[harmonic transition-state theory on rev-vdW-DF2] the reaction Al(CH3)2Cl* + CuI* → Al(CH3)2ClI* + Cu* on Al-terminated θ-CuAl2(001) (remark: this method missed its lab check on barriers; the surface itself rearranges; only an estimate, as no saddle converged): log10 of the backward rate constant in s⁻¹ (300 °C, per site at unit coverages) = 9.1
[harmonic transition-state theory on RPBE//rev-vdW-DF2] splitting of CHCHCHC* into CHCHC* and CH* on the (0001) face of ruthenium with preadsorbed oxygen at 11.8 × 10¹⁴ cm⁻², slab cell with a surface area of 1.02 nm² (remark: the layer rearranges into a higher form than its reference, and a lower one may exist): log10 of the backward rate constant in s⁻¹ (300 °C, per site at unit coverages) = 5.7